Calculated properties

[DFT-r2SCAN] monoclinic PbSnGe2P2As2 (Cm): mean atomic volume = 22 A^3/atom
[DFT-PBE] NaLiCl2 (P4/mmm), -4.5% biaxial strain in the (001) plane: mean atomic volume = 19 A^3/atom